Computed values

According to r2SCAN shifted to the HSE06 gap, melilite-type Ho2Be2GeO7 has a RI (long-wavelength limit) of 1.83, a clamped-ion dielectric permittivity ε(∞) of 3.34, a refractive index at 589 nm of 1.85, a Δn(λ → ∞) of 0.030, a Δn at 589 nm of 0.032 and a Vd of 59.